Computed values

We ran r2SCAN meta-GGA on La2MgNbO6 (space group P21/c) and found that its formation energy is -3.34 eV/atom.

We ran r²SCAN+U on Sr2La3CuFe4O15 (space group R-3m) and found that its formation energy is -2.49 eV/atom.

We ran r2SCAN meta-GGA on monoclinic CuBiSrS₃ (space group P2₁/m) and found that its formation energy is -1.05 eV/atom.

We ran r²SCAN+rVV10 on monoclinic Au₂Sr₅N₂ (space group C2/m) and found that its formation energy is -0.67 eV/atom.

We ran r²SCAN+U on triclinic VRb₂Cs₃F₉ (space group P1̄) and found that its formation energy is -3.03 eV/atom.

We ran r2SCAN meta-GGA on tetragonal Ga₂Ag₂Y (space group I4/mmm) and found that its formation energy is -0.40 eV/atom.

We ran r²SCAN+rVV10 on monoclinic ScY₂Te₄ (space group C2/m) and found that its formation energy is -1.58 eV/atom.

We ran r2SCAN meta-GGA on Ba4Os6O18Cl (space group I23) and found that its formation energy is -1.85 eV/atom.

We ran r2SCAN meta-GGA on Sc6NiRh2 (space group Fmmm) and found that its formation energy is -0.54 eV/atom.

We ran r²SCAN+rVV10 on monoclinic C₄H₁₂Cl₂PdS₂ (space group P2₁/c) and found that its formation energy is -0.30 eV/atom.

When monoclinic C₁₀H₆Cu₃N₁₆O₄ (space group P2₁/c) is calculated with r²SCAN+rVV10, the formation energy is 0.03 eV/atom.

We ran r²SCAN+rVV10 on ScPuBr5 (space group P21/m) and found that its formation energy is -1.88 eV/atom.